compound & system & method & remark & barrier to permeation (highest point of the easiest path through the glass, relative to the free gas) [eV] & barrier to diffusion (highest point of the easiest path through the glass, relative to the lowest site) [eV] \\
\hline
a-SiO$_2$ & one Kr atom, at the bottleneck of one simulation cell, within a ring of 7 Si and 7 O, centered 2.19 Å from the nearest atom of the unperturbed glass, shortest contact Kr···O 2.63 Å & PBE0-D3(BJ) on r²SCAN+rVV10 geometries & not checked against measurements; a learned potential made the glass & 1.73 & 1.88 \\